First-principles data

[SCAN+rVV10] Mg3Ba in P6_3/mmc, (0001) slab, 10.7 Å thick film: work function = 3.20 eV
[DFT-PBEsol] BaAgSi in Immm, (100) surface, 6.7 Å film: surface energy = 0.81 J/m2
[MACE-MPA-0 (machine-learned potential)] AlGaAs2 in P-3m1, (11-20) slab, 9.4 Å thick film (remark: doubtful: the cell's symmetry or starting geometry may have kept it from a lower structure): surface energy = 0.28 J/m2
[DFT-HSE06] IrRb4O4 in C2/m, (010) slab, 9.7 Å thick film (remark: doubtful: two programs disagree under PBEsol): surface energy = 0.57 J/m2
[PET-OMat-S (machine-learned potential)] Sn2Pb2S3Se in P4mm, (110) slab, 8.8 Å thick film: surface energy = 0.19 J/m2
[DFT-r2SCAN] MgPtAs in F-43m, (110) surface, 8.6 Å film: mean distance to the nearest neighbour = 2.515 Å, distance between the film's outermost nuclei = 6.503 Å, shortest distance between two atoms = 2.451 Å
[DFT-r2SCAN] Ni5Pt6P in Immm: energy of formation = -0.14 eV/atom
[DFT-HSE06] WC-type zirconium monotelluride: density of states within about 0.4 eV of the Fermi level = 0.154 states/eV per atom
[DFT-HSE06] spinel VMg2O4, In at the Mg position, substitution level 1/8 (remark: doubtful: the cell's symmetry or starting geometry may have kept it from a lower structure): density of states within about 0.4 eV of the Fermi level = 0.077 states/eV per atom, largest spin moment on one atom = 1.599 μB
[DFT-r2SCAN] silver indium selenide in Pna2_1, (010) slab, 12.8 Å thick film: ionization energy = 5.76 eV
[AM05] PdPtHfMg in F-43m, neutral Hf on the Pt site, supercell size: 32 atoms: density of states within about 0.4 eV of the Fermi level = 0.636 states/eV per atom
[SevenNet-0 (machine-learned potential)] Hg2Zn3Se5 in Imm2, (100) surface, 8.2 Å film: surface energy = 0.21 J/m2